First-principles data

When tetragonal VCr2B2 (P4_2/mnm) is calculated with r2SCAN meta-GGA, the compression modulus is 304 GPa. When hexagonal LuMgTl (P-62m) is calculated with r2SCAN meta-GGA, the compression modulus is 63 GPa. We ran r2SCAN+rVV10 on RbLiTeO4 (P21/m) and found that its compression modulus is 58 GPa. When orthorhombic BaCrPa2N5 (Immm) is calculated with r2SCAN meta-GGA, the compression modulus is 185 GPa. When U2Co2Sn (P4/mbm) (no spin) is calculated with r2SCAN meta-GGA, the compression modulus is 154 GPa. When cubic Ni5Co4Se8 (F-43m) is calculated with DFT (PBE), the compression modulus is 93 GPa. When hexagonal Zr2CS (P-6m2) is calculated with r2SCAN meta-GGA, the compression modulus is 173 GPa. Experiment gives Zr2CS (MAX 211) a bulk modulus of 186 GPa (anvil cell compression). We ran r2SCAN meta-GGA on tetragonal Sc2MgCu2 (P4/mbm) and found that its compression modulus is 79 GPa. When monoclinic CoMnO3(OH) (P2_1) is calculated with r2SCAN meta-GGA, the compression modulus is 214 GPa. When orthorhombic HfVF8 (Cmmm) is calculated with r2SCAN+rVV10, the compression modulus is 64 GPa. We ran DFT (PBE) on DyCrO4 zircon and found that its compression modulus is 128 GPa. When Cs2HgFe(CN)6 (Fm-3m) is calculated with r2SCAN+rVV10, the compression modulus is 56 GPa. When orthorhombic UVN3 (Pnma) is calculated with r2SCAN meta-GGA, the compression modulus is 253 GPa. When LiIrTe2 (P-3m1) is calculated with r2SCAN meta-GGA, the compression modulus is 54 GPa. When MgGa2Te4 (I-4) is calculated with r2SCAN meta-GGA, the compression modulus is 30 GPa. We ran r2SCAN+rVV10 on tetragonal K2ReBr6 (I4/m) and found that its compression modulus is 18 GPa.